Simulation summary

compound; space group; case; functional; remark; result
cubic HfC; Fm-3m, No. 225; Nb_i diffusion; PBEsol on r2SCAN geometries; not checked against measurements; "migration energy for three-dimensional diffusion 1.29 eV; formation energy of the highest transition state for Nb migration, referenced to bulk Nb 11.25 eV"
hexagonal TaSi2; P6222, No. 180; vacancy-assisted Re migration, on Ta's site, paired with a vacancy of Ta; r2SCAN; "not checked against measurements; an upper bound; activation energies built on it missed their lab check"; "activation energy for migration in the [001] direction 5.97 eV; upper bound on the migration barrier for three-dimensional diffusion 6.17 eV; peak energy of the highest impurity–vacancy exchange step, measured from the most strongly bound impurity–vacancy pair 5.71 eV"
zinc-blende GaP; F-43m; As migration by the interstitial mechanism, path: the lowest for long-range travel, charge +1; HSE06; not checked against measurements; diffusion energy barrier 0.90 eV
cubic ZrC; Fm-3m, No. 225; Os_i diffusion; optB86b-vdW on r2SCAN geometries; not checked against measurements; "migration energy for three-dimensional diffusion 0.90 eV; formation energy of the highest transition state for Os migration, referenced to bulk Os 9.29 eV"
Mo3Si; Pm-3n; Al migration by the vacancy mechanism, on Mo's site, paired with a vacancy of Mo; RPBE on r2SCAN geometries; "not checked against measurements; an upper bound; activation energies built on it missed their lab check"; "migration energy for three-dimensional diffusion 2.24 eV; peak energy of the highest impurity–vacancy exchange step, measured from the most strongly bound impurity–vacancy pair 1.36 eV"